First-principles data

| Formula | System | Method | Remark | Result |
|---|---|---|---|---|
| the gas-phase dissociative electron attachment e⁻ + Sn(CF3) → Sn⁻ + CF3 | - | PBE0-D3(BJ)//ωB97X-D3(BJ) | not checked against measurements | thermodynamic threshold energy at 0 K 0.94 eV |
| wurtzite GaN with Zn on 4.17% of the cation sites and Hf on 4.17% of the cation sites | stress-free, one quasi-random Ga44Zn2Hf2N48 cell | LDA | the same calculation in r2SCAN+rVV10 missed its lab check | optical dielectric constant normal to the c-axis 5.80; ion-clamped dielectric constant parallel to c 6.01 |
| tetragonal (P42/nmc) ZrO₂ doped with 9.38 at.% Ge (cation basis) | stress-free, one quasi-random Zr29Ge3O64 cell | r2SCAN+rVV10 | - | cell volume normalized per cation site 33.36 Å^3 |
| Ge–Ge scission by HF in aqueous media (germanium modeled as the Ge(GeH₃)F₂–GeH₃ cluster) | 3 further explicit waters, etchant at 1 mol/L, direct path with no adduct | ωB97M-V/SMD//B3LYP-D4 | this method missed its lab check; ωB97M-V's barriers for Ge and SiGe are far above those from measured etch rates | Gibbs energy of activation at 25 °C taken as the largest increase from the reactants or any preceding minimum 145.6 kJ/mol; log10(k_Eyring/s⁻¹) per bond at 25 °C with 1 mol/L etchant -12.7; log10 of the bimolecular Eyring rate constant per bond (L mol⁻¹ s⁻¹, 25 °C, dilute limit) -12.7 |